r2SCAN molecular dynamics predicts that the recoil ejection of MgF4 from the surface of clean MgO(100) after replacing O with 2 F at 11.4 nm⁻² (kick along the outward normal to the group MgF4 as a whole with ligands that it shared with its neighbours, which has 1 Mg-F and 7 F-Mg bonds to the surface and whose Mg lies 0.45 Å below the highest atom, 1.41 nm² cell at 0 K, one trajectory after a recoil of 23.88 eV) (remark: the fragment may still share charge with the slab where its flight was stopped) has a force pulling the MgF4 back (at 70.64 fs) of 2.21 eV/Å and a force pulling the MgF4 back (at 83.99 fs) of 1.33 eV/Å.